Compound; System; Theory; Remark; ΔΔE_ads vs. clean surface (positive = weaker binding) [eV]
Mo(cyclo[C(CH2)CHCHCHCHCH])(PhMe) adsorbed on Mo(110) precovered with 9.1 O per nm²; lateral cell area: 1.75 nm²; RPBE//rev-vdW-DF2; "the same calculation in rev-vdW-DF2 missed its lab check on clean surfaces; an adsorbate's ring lies on the surface, and has nearly left its metal; it binds differently on the clean surface"; 2.09
Al(CH₃)₃ on Ru(0001) + 3.1 Me-amd/nm² precoverage; 1.59 nm² cell, Me-amd: N,N'-dimethylacetamidinate; r2SCAN+rVV10//rev-vdW-DF2; "the same calculation in rev-vdW-DF2 missed its lab check on clean surfaces; a pose with a barely broken bond is lower; an adsorbed state may be short-lived; it may split as it lands; the clean surface's cell may differ in width; it binds differently on the clean surface"; 1.77
IrCl(CO)3 adsorbed on Si-terminated IrSi(011) (axes b < a < c) precovered with 3.8 N(CH3)2 per nm²; lateral cell area: 1.57 nm²; RPBE//rev-vdW-DF2; "the same calculation in rev-vdW-DF2 missed its lab check on clean surfaces; it may split as it lands; an adsorbed state may be short-lived; it binds differently on the clean surface"; 2.02
atomic Cl adsorbed on Ni/Si-terminated NiSi(111) precovered with 1.9 dmap per nm²; 1.54 nm² cell, dmap: 1-dimethylamino-2-propoxide; r2SCAN+rVV10//rev-vdW-DF2; "the same calculation in rev-vdW-DF2 missed its lab check on clean surfaces; the layer has a lower arrangement that the search missed; the clean surface's cell may differ in width"; -0.04